reaction Ru(cymene)(tmm)* → Ru(cymene)* + tmm* on Ru(0001) precovered with 10.1 H per nm², 1.59 nm² cell, cymene: p-cymene, tmm: trimethylenemethane by harmonic transition-state theory on RPBE//rev-vdW-DF2 (remark: the search may have missed a lower arrangement of the layer; the path may rise further; any barrier to entering the layer is left out; only an estimate, as no saddle converged; may be too fast, as any rise to the separated fragments isn't counted) -> log₁₀ of the reaction probability per gas-surface collision at 300 °C, without blocking by the layer -18.7
reaction Mo(CH2CHCH2)Cp(CO)2* → Mo(CH2CHCH2)(CO)2* + (Cp)* on Mo(110) precovered with 1.7 CH2CHCH2 per nm², 1.75 nm² of surface per periodic cell by harmonic transition-state theory on optB88-vdW//rev-vdW-DF2 (remark: the same calculation in rev-vdW-DF2 missed its lab check on clean surfaces' barriers; a lower path may have been missed; only an estimate, as no saddle converged; may be too fast, as any rise to the separated fragments isn't counted; DFT didn't follow the whole path) -> log₁₀ of the reaction probability per gas-surface collision at 300 °C, without blocking by the layer 0.0